Computed values

TlAlSSe in R3m, +0.75% biaxial strain in the (0001) plane | PET-OMat-S (machine-learned potential) | lowest optical phonon at the zone centre (negative if imaginary): 37.44 cm⁻¹
GaGeSiO6 in P2, -0.75% isotropic strain within the (010) plane | MACE-MPA-0 (machine-learned potential) | energy relative to the unstrained cell: 0.319 meV/atom | mean in-plane stress, positive in tension: -0.418 GPa
Zn4SbB3O10 in Cm, using the Cd4SbB3O10 cell parameters | PBE+D3 | hole mass (harmonic mean over directions): 2.801 m_e
AlB2-type LuB2 in P6/mmm, -1% isotropic strain within the (0001) plane | DFT (LDA) | density of states within about 0.2 eV of the Fermi level: 0.303 states/eV per atom | mean Fermi velocity: 6.759 10⁵ m/s